Computed values

Crystal & Space group & Case & Method & Remark & Surface energy [J/m²] \\
\hline
CdBeTe2 & I-42d & (110) surface & r2SCAN+rVV10 & - & 0.45 \\
Sc$_{4}$Te$_{4}$Se & C2/m & (31$\bar{2}$) surface & r2SCAN & - & 0.38 \\
Fe$_{6}$Ga & R$\bar{3}$m & (11$\bar{2}$6) surface & r2SCAN & - & 2.41 \\
Zr3GaO & Cmcm & (131) surface & r2SCAN & - & 1.78 \\
Y$_{3}$MgO & Pm$\bar{3}$m & (211) surface & r2SCAN & - & 1.20 \\
W$_{7}$Mo$_{24}$Pt & Fm$\bar{3}$m & (311) surface & PBEsol & - & 3.43 \\
GaAl4Sb5 & R3m & (10-11) surface & r2SCAN & may be polar & 0.80 \\
Mg$_{3}$MoO$_{6}$ & R3 & (10$\bar{1}$7) surface & r2SCAN & - & 1.12 \\
Ag$_{3}$InI$_{6}$ & C2 & (100) surface & r2SCAN+rVV10 & - & 0.19 \\
Fe$_{3}$Ir$_{8}$ & C2/m & (10$\bar{1}$) surface & r2SCAN & - & 2.75 \\
TlCu$_{15}$Zn$_{8}$Ge$_{8}$S$_{32}$ & P$\bar{4}$ & (101) surface & r2SCAN & - & 0.44 \\
KBaVO$_{4}$ & Pnma & (001) surface & r2SCAN & - & 0.57 \\
Nb$_{3}$GaSi & Cmmm & (120) surface & r2SCAN & - & 2.48 \\
W$_{5}$Se$_{2}$ & I4/mmm & (001) surface & r2SCAN+rVV10 & - & 0.30 \\
Zn$_{4}$OS$_{3}$ & P$\bar{4}$3m & (221) surface & r2SCAN+rVV10 & - & 0.86 \\
Fe$_{4}$Al$_{3}$Si & P4/mmm & (110) surface & r2SCAN & - & 1.82 \\